Simulation summary

According to DFT (PBEsol), Na2LiF3 (space group P-3m1) has a net magnetic moment of 0.00 μB/atom.

At the r2SCAN meta-GGA level, Ba3SrB8S16 (space group P222) shows a net magnetic moment of 0.00 μB/atom.

According to HSE06 hybrid DFT, rhombohedral cesium lead trifluoride has a net magnetic moment of 0.00 μB/atom.

At the r2SCAN+rVV10 level, Li3B2 (space group P63/mmc) shows a net magnetic moment of 0.00 μB/atom.

At the r2SCAN meta-GGA level, Y2TlC (space group P63/mmc) shows a net magnetic moment of 0.00 μB/atom.

According to r2SCAN+rVV10, CsAmCl3 (space group P4/mbm) has a net magnetic moment of 1.40 μB/atom.

According to r2SCAN meta-GGA, LiAu8 (space group I4/mmm) has a net magnetic moment of 0.00 μB/atom.

According to r2SCAN+D3, BeC2H6 (space group Ibam) has a net magnetic moment of 0.00 μB/atom.

At the r2SCAN meta-GGA level, CaLaNiN (space group Cmcm) shows a net magnetic moment of 0.00 μB/atom.

According to r2SCAN meta-GGA, Li4Se (space group I41/amd) has a net magnetic moment of 0.00 μB/atom.

At the r2SCAN meta-GGA level, K3CaIrH6 (space group P312) shows a net magnetic moment of 0.00 μB/atom.

According to r2SCAN meta-GGA, Be2AlB4 (space group Immm) has a net magnetic moment of 0.00 μB/atom.

According to r2SCAN meta-GGA, LiP5 (space group Amm2) has a net magnetic moment of 0.00 μB/atom.

According to r2SCAN meta-GGA, Lu2Ni2Zn15 (space group R-3m) has a net magnetic moment of 0.00 μB/atom.

At the r2SCAN+rVV10 level, BaIrAs (space group P213) shows a net magnetic moment of 0.00 μB/atom.

At the rev-vdW-DF2 level, Ta3SeI7 (space group P63mc) shows a net magnetic moment of 0.00 μB/atom.

According to r2SCAN+D4, GeF2·H2O (space group P21) has a net magnetic moment of 0.00 μB/atom.

At the r2SCAN+rVV10 level, CuAlI4 (space group I-4) shows a net magnetic moment of 0.00 μB/atom.

According to r2SCAN+rVV10, TlPb3S3F (space group R3m) has a net magnetic moment of 0.00 μB/atom.

At the DFT (PBE) level, LiMoN2 (space group R3m) shows a net magnetic moment of 0.00 μB/atom.

According to HSE06+D3, CuSH (space group P-3m1) has a net magnetic moment of 0.00 μB/atom.

At the HSE06+D3 level, TlOH (thallous hydroxide) (space group Cmc21) shows a net magnetic moment of 0.00 μB/atom.

At the r2SCAN meta-GGA level, LaAg2Sn2 (space group I4/mmm) shows a net magnetic moment of 0.00 μB/atom.

According to HSE06 hybrid DFT, Th2N2Te (space group I4/mmm) has a net magnetic moment of 0.00 μB/atom.